First-principles data

According to HSE12s, the (100) surface of Fe3Pt4Ni2 (C2/m) (7.8 Å film) has an electronic density of states near the Fermi level (within about 0.2 eV) of 0.316 states/eV per atom and a largest local spin magnetic moment μ$_{spin}$ of 3.780 Bohr magnetons.